an O vacancy near the interface of amorphous SiO2 on amorphous InGaZnO4 (model 2), 6.6 Å into the amorphous InGaZnO4 from interface 1, total charge +1, reaction: H in the O vacancy → the vacancy + H on a nearby anion / DFT-HSE06 (remark: one path at one site in one model; the products have a lower arrangement; not checked against measurements) / reverse barrier 1.21 eV / reaction energy (final less initial state) 0.21 eV
zinc-blende SiC (3C, F-43m) containing 4.5×10²⁰ Al atoms/cm³ in place of 0.926% of the C atoms, periodic dopants in the neutral charge state, lattice vectors of the r2SCAN-relaxed undoped host, spin-orbit effects omitted / TASK on r²SCAN geometries (remark: not checked against measurements) / shift on doping of the lowest level into which the valence band edge splits (majority spin) -0.075 eV / spectral weight of the lowest level into which the valence band edge splits (majority spin) 87 % / shift on doping of the second-lowest level into which the valence band edge splits (majority spin) 1.004 eV / spectral weight of the second-lowest level into which the valence band edge splits (majority spin) 9 %